crystal	symmetry	system	method	remark	static dielectric constant κ	experiment
ordered Mg0.5Zn0.5KF3	Fm-3m, #225	-	r2SCAN meta-GGA	-	7.1	-
ordered Mg0.25Zn0.75S0.75Se0.25	Amm2, #38	(001) plane strained biaxially by -1%	r2SCAN meta-GGA	-	8.1	-
Cs2LiRhF6	P-3m1, #164	-	r2SCAN+D3(BJ)	-	7.0	-
Sc2S2Se	Immm, #71	-	DFT (PBEsol)	-	20.8	-
BaSrMgAs2	Cmc2_1, #36	pressure: 0.5 GPa	DFT (PBEsol)	doubtful	16.6	-
Ac4N2S3	C2/m	-	r2SCAN meta-GGA	-	15.8	-
SrCdO2	Pnma	-	r2SCAN+D4	doubtful	14.5	-
Ba2TeCl2	P-3m1, #164	-	DFT (PBEsol)	-	9.1	-
Li4HF3	Pm-3m, #221	[110]–[001] shear strain: +2.25%	r2SCAN+D4	-	9.0	-
BeZnSe2	Pmc2_1, #26	-	r2SCAN meta-GGA	-	8.5	-
Cs2NaTaTe2Se2	C2, #5	-	r2SCAN meta-GGA	-	7.6	-
Ba4SSe3	Cmmm	-	DFT (PBEsol)	-	14.2	-
SrSnF6	Fm-3m, #225	-	DFT (PBEsol)	-	4.6	-
ordered LiIn0.5Al0.5S2	I-4, #82	-	r2SCAN meta-GGA	-	7.1	-
CsCaP	P4/nmm, #129	(001) plane strained biaxially by +1%	r2SCAN meta-GGA	-	11.9	-
Ba4PI4Br	C2/m	-	r2SCAN meta-GGA	-	8.5	-
SrZn2O3	Immm, #71	-	r2SCAN+D4	-	20.7	-
Na2Hf2O5	C2/m, #12	+1.5% uniaxial deformation along [100]	r2SCAN meta-GGA	-	8.4	-
Sr2RuH6	Fm-3m	+3% biaxial strain in the (001) plane, other dimensions held	r2SCAN meta-GGA	-	10.9	-
Zr2N2O	I4/mmm	-	DFT (PBEsol)	-	14.8	-
K3H2F	Immm, #71	pressure: 4.5 GPa	SG4	-	5.6	-
orthorhombic lanthanum gallate	Pnma, #62	-	r2SCAN meta-GGA	-	27.0	static permittivity = 26 (orthorhombic perovskite)
CsAcTe2	P63/mmc	-	r2SCAN meta-GGA	-	10.7	-
BaSr3SbBr5	Imm2, #44	(010) plane strained biaxially by -0.8%	DFT (PBEsol)	doubtful	9.1	-